Computed values

According to RPBE-D3//r2SCAN+rVV10, NH2 adsorbed on hydroxylated monoclinic HfO2(001), with 7.6 bridging OH per nm² (coverage 0.95 per nm², intact) (remark: not checked against measurements) has an adsorption energy, negative when adsorption is favourable of -0.87 eV.
According to HSE06-D3//r2SCAN+rVV10, In(acac)3 adsorbed on hydroxylated α-Al<sub>2</sub>O<sub>3</sub>(0001), with 15.3 bridging OH per nm² (0.73 intact molecules per nm²) (remark: not checked against measurements) has an adsorption energy, negative when adsorption is favourable of -2.00 eV.
According to RPBE-D3//r2SCAN+rVV10, Ta(NMe2)5 adsorbed on Si(100)-(2×1), with one H on each dimer atom (coverage 0.85 per nm², intact) (remark: not checked against measurements) has an adsorption energy, negative when adsorption is favourable of -0.73 eV.
At the RPBE-D3//r2SCAN+rVV10 level, XeF<sub>2</sub> on trimethylsilylated α-cristobalite SiO<sub>2</sub>(101) (2.4 OSiMe3 and 2.4 OH per nm²) (0.61 intact molecules per nm²) (remark: not checked against measurements; distant slab atoms move, so it may depend on the cell's size; one of several forms of this termination; at best metastable, as a reacted form is lower in r2SCAN+rVV10) shows an adsorption energy, negative when adsorption is favourable of -0.37 eV.
At the rev-vdW-DF2 level, MoO3 adsorbed on Mo(110) (remark: this method missed its lab check; some starts fell apart, so it may be short-lived) shows a surface binding energy of the adsorbate, E<sub>b</sub> (negative if bound) of -6.17 eV and a formation energy relative to Mo(s), H<sub>2</sub>O(g) and H<sub>2</sub>(g) of -3.11 eV.
At the RPBE-D3//r2SCAN+rVV10 level, CHF<sub>3</sub> on β-Si<sub>3</sub>N<sub>4</sub>(0001) with surface coverages of 6.0 NH<sub>2</sub>/nm² and 6.0 NH/nm² (0.67 intact molecules per nm²) (remark: not checked against measurements) shows an adsorption energy, negative when adsorption is favourable of -0.38 eV.
At the r2SCAN+rVV10 level, dicobalt hexacarbonyl tert-butylacetylene adsorbed on a free monolayer of MoS2 (0.72 intact molecules per nm²) (remark: not checked against measurements) shows an adsorption energy, negative when adsorption is favourable of -0.76 eV.
According to vdW-DF2, CH<sub>2</sub> on clean Ir(111) (0.98 intact molecules per nm²) (remark: the same calculation in r2SCAN+rVV10 missed its lab check; at best metastable, as a reacted form is lower in r2SCAN+rVV10) has an adsorption energy, negative when adsorption is favourable of -3.76 eV.
According to ωB97M-V//r2SCAN+rVV10, H<sub>2</sub>O adsorbate on an unpassivated Si<sub>0.5</sub>Ge<sub>0.5</sub>(100) substrate, p(2×2) buckled-dimer reconstruction (0.82 intact molecules per nm²) (remark: the same calculation in r2SCAN+rVV10 missed its lab check; one random arrangement of the alloy) has an adsorption energy, negative when adsorption is favourable of -0.97 eV.
At the r2SCAN+rVV10//rev-vdW-DF2 level, RuO<sub>4</sub> adsorbed on NH-precovered Ru(0001) with 7.9 NH per nm² (surface cell area 1.02 nm²) (remark: the same calculation in rev-vdW-DF2 missed its lab check on clean surfaces; the layer rearranges into a higher form than its reference, and a lower one may exist; an adsorbed state may be short-lived) shows a surface binding energy of the adsorbate, E<sub>b</sub> (negative if bound) of -4.37 eV.
At the ωB97M-V//r2SCAN+rVV10 level, AlEt3 adsorbed on fluorinated monoclinic ZrO2(-111), with 18.0 F per nm² (0.75 intact molecules per nm²) (remark: not checked against measurements; partly dissociated, with a bond stretched by over 18%; counts from the monomer, though the vapour can be largely dimers; the surface is metastable, as it has a lower form; a bond of the surface opens) shows an adsorption energy, negative when adsorption is favourable of -1.36 eV.
According to r2SCAN+rVV10//rev-vdW-DF2, CH<sub>3</sub>C(CH<sub>3</sub>)O adsorbed on the Cu(111) surface (remark: the same calculation in rev-vdW-DF2 missed its lab check) has a surface binding energy of the adsorbate, E<sub>b</sub> (negative if bound) of -0.64 eV and an E<sub>form</sub> (ref. CH<sub>4</sub>(g), H<sub>2</sub>O(g), H<sub>2</sub>(g)) of 2.59 eV.
According to r2SCAN+rVV10//rev-vdW-DF2, PF3 adsorbed on Mo/N-terminated β-Mo2N(001) (remark: the same calculation in rev-vdW-DF2 missed its lab check; some starts fell apart, so it may be short-lived) has a surface binding energy of the adsorbate, E<sub>b</sub> (negative if bound) of -1.83 eV and an E<sub>form</sub> (ref. HF(g), PH<sub>3</sub>(g), H<sub>2</sub>(g)) of -3.23 eV.
At the optB88-vdW//rev-vdW-DF2 level, adsorbed MoBr<sub>3</sub> on Si-terminated tetragonal MoSi<sub>2</sub>(112) (remark: the same calculation in rev-vdW-DF2 missed its lab check) shows a surface binding energy of the adsorbate, E<sub>b</sub> (negative if bound) of -4.98 eV and a formation energy relative to Mo(s), HBr(g) and H<sub>2</sub>(g) of -4.41 eV.
At the optB88-vdW//rev-vdW-DF2 level, Hf(CH3)2Cp2 adsorbed on Hf/N-terminated HfN(100) (remark: the same calculation in rev-vdW-DF2 missed its lab check; the program warned about an electronic state) shows a surface binding energy of the adsorbate, E<sub>b</sub> (negative if bound) of -1.24 eV and a formation energy relative to Hf(s), CH<sub>4</sub>(g) and H<sub>2</sub>(g) of 9.53 eV.
At the r2SCAN+rVV10 level, TiBr4 adsorbed on bare W(110) (coverage 0.88 per nm², intact) (remark: this method missed its lab check; partly dissociated, with a bond stretched by over 18%; at best metastable, as a reacted form is lower in r2SCAN+rVV10) shows an adsorption energy, negative when adsorption is favourable of -4.37 eV.
According to r2SCAN+rVV10, SiMe3(OH) adsorbed on bare Rh(111) (1.01 intact molecules per nm²) (remark: this method missed its lab check) has an adsorption energy, negative when adsorption is favourable of -1.04 eV.
At the r2SCAN+rVV10//rev-vdW-DF2 level, HI adsorbed on Si-terminated CoSi2(111) precovered with 7.2 I per nm² (1.12 nm² cell) (remark: the same calculation in rev-vdW-DF2 missed its lab check on clean surfaces) shows a surface binding energy of the adsorbate, E<sub>b</sub> (negative if bound) of -0.48 eV.
According to r2SCAN+rVV10//rev-vdW-DF2, CpH adsorbed on Si-terminated MnP-type RhSi(011) (axes b < a < c) (remark: the same calculation in rev-vdW-DF2 missed its lab check) has a surface binding energy of the adsorbate, E<sub>b</sub> (negative if bound) of -2.01 eV and a formation energy relative to CH<sub>4</sub>(g) and H<sub>2</sub>(g) of 4.76 eV.
At the rev-vdW-DF2 level, CH<sub>3</sub>CH(CH<sub>3</sub>)CH<sub>3</sub> on the mixed aluminum/iridium-terminated IrAl (110) surface (remark: this method missed its lab check) shows a surface binding energy of the adsorbate, E<sub>b</sub> (negative if bound) of -0.48 eV and a formation energy relative to CH<sub>4</sub>(g) and H<sub>2</sub>(g) of 1.41 eV.
According to RPBE//rev-vdW-DF2, N<sub>2</sub> adsorbed on the nitrogen-terminated (10-11) face of epsilon-phase TaN (remark: the same calculation in rev-vdW-DF2 missed its lab check) has a surface binding energy of the adsorbate, E<sub>b</sub> (negative if bound) of -0.93 eV and a formation energy relative to NH<sub>3</sub>(g) and H<sub>2</sub>(g) of 0.68 eV.
At the vdW-DF2 level, SiBr<sub>4</sub>/NiAl(110), clean surface (1.08 intact molecules per nm²) (remark: the same calculation in r2SCAN+rVV10 missed its lab check; at best metastable, as a reacted form is lower in r2SCAN+rVV10) shows an adsorption energy, negative when adsorption is favourable of -0.42 eV.
At the RPBE//rev-vdW-DF2 level, CH<sub>3</sub>CN adsorbed on the Co(0001) surface (remark: the same calculation in rev-vdW-DF2 missed its lab check) shows a surface binding energy of the adsorbate, E<sub>b</sub> (negative if bound) of -0.71 eV and an E<sub>form</sub> (ref. CH<sub>4</sub>(g), NH<sub>3</sub>(g), H<sub>2</sub>(g)) of 2.78 eV.